When interstitial O in amorphous In-Ga oxide (In:Ga = 3:1) (charge 0, as a peroxide ion, with O bonded to In at 2.16 Å, In at 2.25 Å, In at 2.45 Å, and O bonded to Ga at 2.01 Å, In at 2.10 Å) is calculated with r2SCAN (remark: a learned potential made the glass), the internuclear separation of the bonded O–O pair is 1.453 angstrom, the harmonic frequency of the defect's highest localized mode with the host clamped is 926 cm^-1 and the average Bader effective charge of the O in question is -0.70 e.
When an O atom (bonded to 1 In, 1 Ga and 2 Zn; to 1 In, 1 Ga and 1 Zn without the defect; 3.31 Å from the defect) at an O vacancy (charge 0; the missing O was bonded to 2 Ga and 1 Zn; nearest metals Ga at 1.6 Å, Ga at 1.6 Å, Zn at 2.4 Å, Zn at 3.2 Å and Zn at 3.6 Å) in amorphous In-Ga-Zn-O (In:Ga:Zn = 1:1:2) is calculated with LAK on r2SCAN geometries (remark: such values missed their lab check; a learned potential made the glass), the ¹⁷O QCC (C_Q) is 3.34 MHz.
When the band of the O-H stretch of OH bonded to three Y (6 modes per cell) on hydroxylated bixbyite Y2O3(111), with 3.1 bridging OH per nm² (1.9 nm² cell) is calculated with PBEsol (remark: not checked against measurements; rough, from few k-points), the IR band intensity per simulation cell (sum over both field directions parallel to the surface) is 0.3 km/mol.
We ran LAK on r2SCAN geometries on a Zn atom (bonded to 4 O at 1.95 to 2.02 Å) in non-crystalline Ga-Zn oxide of metal composition Ga:Zn = 1:2 (defect-free, quenched sample 2) (remark: such values missed their lab check; a learned potential made the glass) and found that its zinc-67 quadrupolar coupling C_Q is 7.2 MHz.
When interstitial N in ZnTe [F-43m] is calculated with HSE06 (remark: a lower state may be missing; this method missed its lab check), the highest stable charge q is 1 e.
When gaseous RuMeF⁻ (quartet, anion of: fluoro(methyl)ruthenium) is calculated with ωB97X-D3(BJ) (remark: a structure keeps a stray imaginary mode), the Ru–C distance is 2.121 angstrom, the Ru–F distance is 1.995 angstrom and the C-Ru-F bond angle is 178 °.
We ran r2SCAN on an H at an O vacancy site in amorphous Ga Zn oxide with Ga and Zn in the atomic ratio 5:1 (charge +1, with H bonded to Ga at 1.60 Å, Ga at 1.77 Å, and 2.39 Å from the nearest O) (remark: a learned potential made the glass; this method's wavenumbers just missed their lab check) and found that its highest-frequency H vibrational mode (harmonic) is 1955 cm^-1 and its net Bader charge of H is -0.46 e.
When one Co atom on suspended single-layer 1H-MoSe2 with a vacancy cluster of one Mo plus its six nearest-neighbour Se atoms is calculated with HSE06+rVV10 on r2SCAN+rVV10 geometries (remark: the same calculation in r2SCAN+rVV10 missed its lab check; includes a lasting relaxation of the sheet; the empty opening is metastable), the depth of the deepest binding site below the free-atom energy (positive if bound) is 4.59 eV and the ΔE at the most stable site, relative to an adatom on the defect-free sheet is -3.47 eV.